DFT results

* SrCaSn (100)/CuBSe₂ (103): r2SCAN+rVV10 with HSE06 band edges valence-band edge of SrCaSn above that of CuBSe₂ 0.832 eV, conduction-band edge of SrCaSn above that of CuBSe₂ -0.893 eV
* Mg₂GeO₄ (111)/RbLuO₂ (0001): r2SCAN+rVV10 with HSE06 band edges valence-band edge of Mg₂GeO₄ above that of RbLuO₂ -1.23 eV, conduction-band edge of Mg₂GeO₄ above that of RbLuO₂ -1.15 eV